DFT results

gaseous Cu(nacnac)(NCMe), name: (acetonitrile)(N,N'-dimethyl-2,4-pentanediiminato)copper / PBE0-D3(BJ)//ωB97X-D3(BJ) (remark: not checked against measurements; the ion is at best metastable) / vertical electron detachment energy of the anion: 1.57 eV
tetragonal (P42/nmc) HfO2:Y with Y at a cation-site fraction of 12.5% and compensating V_O at an O-site fraction of 3.12%, epitaxially strained to the (111) plane of the polar phase at -2% biaxial strain, in its own lowest-energy orientation, single Hf28Y4O62 SQS / r2SCAN+rVV10 (remark: not checked against measurements; the tetragonal cell is distorted, and is tetragonal only on average) / shortest pseudocubic lattice parameter: 5.086 Å / intermediate edge length of the pseudocubic cell: 5.095 Å / longest pseudocubic lattice parameter: 5.104 Å
bare Ni(111), ordered monolayer of the carboxylic acid C12H24O3 (R-COOH → RCOO* + ½ H2, R = 11-hydroxyundecyl), 4.81 molecules per nm², 1 per cell / rev-vdW-DF2 (remark: this kind of calculation missed its lab check; such changes were mostly too negative) / work function shift ΔΦ on coating: -2.23 eV
polar o-phase HfO2 (Pca21, No. 29) with S at an anion-site fraction of 6.25%, Hf32O60S4 cell at its equilibrium lattice parameters / LDA (remark: not checked against measurements) / lattice parameter a: 5.236 Å / unit-cell parameter b: 5.059 Å / c-axis length: 5.011 Å
beta-Si3N4, Si–Mg defect pair (Si_N–Mg_Si), on N bonded to 3 Si at 1.74 Å on average, magnetization 1 μB per cell at charge +2 and 0 μB per cell at charge +1, not the lowest-energy form at charge +1 / HSE06 (remark: it has rearranged away from the named sites; a lower electronic state was found; such barriers missed their lab check, and real ones can be far lower) / classical hole trapping barrier from configuration-coordinate potential energy curves, defect charge +1 before capture: 1.55 eV / Eb (Marcus), hole capture, q = +1: 1.27 eV
m-HfO2, C–Ba defect pair (C_O–Ba_Hf), charge +1, spin 1/2, on the O site with 3 Hf at a mean 2.08 Å, about C1 symmetry, nucleus: O with 4 Hf at 2.09 to 2.25 Å, 2.62 Å from the atom with the most spin / r2SCAN on HSE06 geometries (remark: this charge is never the stable one; in a test radical the isotropic part was over 25% off the all-electron value) / ¹⁷O A_iso: -13.9 MHz / anisotropic ¹⁷O hyperfine coupling constant b (A∥ = a + 2b): -3.26 MHz
InP, P–P defect pair (P_In–P_In), charge +1, spin 1/2, about C1 symmetry, nucleus: P with 1 P at 2.23 Å and 3 In at 2.59 to 2.64 Å, 4.1 Å from the atom with the most spin / r2SCAN on HSE06 geometries (remark: this charge is never the stable one) / integrated spin magnetization in the atom's Voronoi volume: 0.073 electrons
amorphous SiO2 with 4.1 OH per nm², band of the bend of OH bonded to Si (mixed with the motion of the slab's own bonds; the 3rd highest in wavenumber of 3 such; one mode per cell) at the reacting site before the step O-H* + SiMe3(NMe2) → O-SiMe2(NMe2)* + CH4, 1.5 nm² cell / rev-vdW-DF2 (remark: such values missed their lab check in r2SCAN+rVV10; one small patch, and a learned potential made the glass; less sure, as it couples to atoms that were held) / wave number (harmonic): 818 1/cm
the aqueous cleavage of the Si-N bond of Si(SiH3)3-NHSiH3 (a cluster model of silicon-rich nitride) by OH⁻, 3 further explicit waters, etchant at 1 mol/L, associative path / PBE0-D3(BJ)/SMD//B3LYP-D4 (remark: this method missed its lab check; ωB97M-V's Si-N barriers are far below those from measured etch rates) / Gibbs free energy of activation ΔG‡ at 25 °C for the greatest climb from the reactants or any previously reached minimum: 65.3 kJ/mol / log10 of the pseudo-first-order Eyring rate constant per bond in s⁻¹ at 25 °C and 1 mol/L etchant: 1.4
dissociation of adsorbed HCOOH to adsorbed HCO and OH on the Ir(211) surface with CO preadsorbed at a coverage of 9.1 nm⁻², surface cell area 1.09 nm² / RPBE//rev-vdW-DF2 (remark: not checked against measurements) / energy of reaction with all species adsorbed separately: 0.89 eV
alpha-Ga2O3, Mn-on-Ga substitution (Mn_Ga), 1 × 10^20 defects per cm^3, each with charge +1 and 3 unpaired electrons, no scattering by free carriers, mean over crystal directions / PBEsol (partly with r2SCAN force constants) + T-matrix and Boltzmann transport (remark: the same calculation in r2SCAN missed its lab check on dopants that give free carriers; leaves out scattering by the defect's spin or reorientation) / κL (300 K, defect mass perturbation only): 15.2 W/(m K)
Br-terminated Si(100)-(2×1) (one Br per dimer atom), one impact of a neutral 25 eV F atom, incident along the surface normal, on a trajectory passing 0.93 Å from the Br atom 2.1 Å above the top and 0.70 Å from the Si atom at the top, substrate at 0 K, depth measured down from the topmost host atom, negative above it / r2SCAN molecular dynamics (remark: one trajectory, not a mean) / lattice kinetic energy of the slab at time 561.2 fs: 6.30 eV
gas-phase ligand exchange MgCp2 + Al(CH3)3 → Mg(CH3)Cp + Al(CH3)2Cp / ωB97X-D3(BJ) / r(Mg–C) for the bond formed in the first product: 2.07 Å / Mayer bond order (MBO) of the newly formed Mg–C bond in the first product: 0.96 / q_Hirshfeld(Mg) in product 1: 0.53 e / Al-C bond length in the second product (bond formed by the reaction): 2.26 Å / Mayer bond index for the Al-C bond formed in the second product: 1.88 / q(Al) (Hirshfeld, second product): 0.50 e
non-crystalline Ga-Zn oxide of metal composition Ga:Zn = 5:1, Ga atom (with a share of the trapped electrons; neighbours O at 1.86, 1.89 and 1.90 Å; nearest metal Ga at 2.35 Å; 1.77 Å from the defect) at an O vacancy holding one H (charge -1; as H on metal; the missing O was bonded to 3 Ga; nearest metals Ga at 1.8 Å, Ga at 1.8 Å, Ga at 1.9 Å, Zn at 3.6 Å and Ga at 3.6 Å) / r2SCAN (remark: a learned potential made the glass; metals trap two of the electrons) / defect-induced increase in the s-electron population of the atom's sphere: 0.12
InMe3 adsorbed on bare monoclinic WO3(001), coverage 0.92 per nm², intact / r2SCAN+rVV10 (remark: partly dissociated, with a bond stretched by over 18%; at best metastable, as a reacted form is lower in r2SCAN+rVV10) / deformation energy of the substrate: 0.92 eV / energy cost of distorting the adsorbate from its free geometry to its adsorbed geometry: 2.07 eV / interaction energy (E_int) of the distorted fragments, adsorbate and surface: -4.08 eV / dispersion component of the adsorption energy from the nonlocal correlation functional: -0.47 eV
rhombohedral ZnInGaO4 (R3m), Na-on-In substitution (Na_In), ordered approximant, zero net defect charge / r2SCAN / Na displacement from the ideal lattice site: 0.32 Å